Formula & Case & Theory & Remark & Energy of the lowest-energy bound state located relative to the separated reactants [eV] \\
\hline
fluorinated α-Al$_{2}$O$_{3}$(0001) with 10.2 F/nm² & ligand transfer F* + Al(CH3)3 → CH3* + AlF(CH3)2, which hands CH3 to a top Al atom (originally bonded to 2 O and 2 F; already with 1 CH3 in place of as many F), in-plane supercell area: 1.37 nm2 & rev-vdW-DF2//r²SCAN+rVV10 & not checked against measurements; the starting surface has a lower form & -2.11 \\
HfF4(100) with one added HfF4 unit & ligand transfer F* + Hhfac → hfac* + HF, which hands hfac to the added Hf atom (originally bonded to 6 F), 1.52 nm² cell & ωB97M-V//r²SCAN+rVV10 & not checked against measurements & -1.53 \\